DFT results

HSE06 (partly with r2SCAN force constants) + T-matrix and Boltzmann transport predicts that C on Se's site in zinc-blende ZnSe (space group F-43m) (charge -2, no free-carrier scattering, 1e20 defects/cm³) (remark: the same calculation in r2SCAN missed its lab check on dopants that give free carriers; the defect's scattering is probably a little low) has a lattice thermal conductivity at 300 K with defect scattering from force-constant changes only of 13.1 W/mK.